Calculated properties

When Lu2O3 (Ia-3) is measured, the electron affinity is 2 eV. With HSE06@PBE, we obtain for the (0001) facet of trigonal lutetium(III) oxide (Lu2O3) (P-3m1, trigonal) (5.6 Å thick) an electron affinity of 2.45 eV.
Calculations on a sheet of MoSeTe (P-3m1) (1 layer) with PET-OMAD-S+D3(BJ) (machine-learned potential) yield an energy of formation of -0.26 eV per atom.
With PBE, we obtain for tetragonal ordered Zr0.5Ti0.5N (P4/mmm, tetragonal) a density of states within about 0.2 eV of the Fermi level of 0.433 states/eV per atom and a mean Fermi velocity of 7.034 10⁵ m/s.
Calculations on Sn replacing In in rhombohedral PdIn (R-3m, rhombohedral) (1/16 substitution) with WC (remark: doubtful: it includes the strain energy of another functional's geometry) yield a substitution energy of 0.11 eV.
Calculations on monoclinic Ti3Nb2CN4 (Cm, monoclinic) with r2SCAN yield a lattice constant a of 10.14 Å, a lattice constant b of 3.061 Å and a lattice constant c of 7.518 Å.
With PBE, we obtain for the (110) surface of LaNO4 (I41/amd) (7.5 Å film) an electron affinity of 3.02 eV.
Calculations on a (100)-oriented tetragonal ordered Hf0.5Zr0.5O2 surface (I-4m2, tetragonal) (8.0 Å thick) with HSE06@PBE yield an ionization potential of 7.95 eV.
Calculations on the (001) surface of NaReO4 (I41/a) (5.8 Å film) with optB88-vdW yield an ionization potential of 8.32 eV.